First-principles data

| Compound | Symmetry | System | Functional | Remark | Surface energy per unit area [J/m2] |
|---|---|---|---|---|---|
| Cu2ZnGaSi2P3S3 | P31 | (11-21) surface | DFT (r2SCAN) | may be polar | 0.87 |
| AlSnF$_{5}$ | No. 4 | (001)-oriented surface | DFT (r2SCAN) | - | 0.20 |
| LiGa$_{2}$Al | No. 123 | (210)-oriented surface | DFT (r2SCAN) | - | 0.76 |
| MgNbB4 | Pmma | (010) surface | DFT (r2SCAN) | - | 3.12 |
| YSnGeSi$_{6}$O | No. 166 | (0001)-oriented surface | DFT (r2SCAN) | - | 1.19 |
| TiTaN2 | P63/mmc | (10-10) surface | DFT (r2SCAN) | - | 2.09 |
| TaMo$_{4}$N$_{3}$ | No. 187 | (10$\bar{1}$3)-oriented surface | DFT (r2SCAN) | - | 2.91 |
| Sc2TiC3 | P-3m1 | (10-12) surface | DFT (r2SCAN) | - | 0.81 |
| KTaSi$_{2}$O$_{7}$ | No. 100 | (112)-oriented surface | DFT (r2SCAN) | may be polar | 1.36 |
| Li$_{3}$Mn$_{3}$Sn$_{2}$ | No. 224 | (221)-oriented surface | DFT (r2SCAN) | - | 0.90 |
| Cu$_{3}$Mg$_{4}$Hg$_{4}$Ga$_{3}$Te$_{14}$ | No. 21 | (071)-oriented surface | DFT (r2SCAN) | - | 0.30 |
| MoO$_{3}$ | No. 176 | (21$\bar{3}$0)-oriented surface | DFT (r2SCAN) | - | 0.34 |